Calculated properties

Within r2SCAN+rVV10, L12 MnPt3 (space group Pm-3m, No. 221) is found to have a density of electronic states g(E) within roughly 0.4 eV on either side of the Fermi level of 0.672 states/eV per atom and a largest local spin magnetic moment μ_spin of 4.087 μ_B. Experimentally, it has an ordered moment of 3.6 μB (Cu3Au type, for Mn, 77 K, neutron diffraction and magnetization).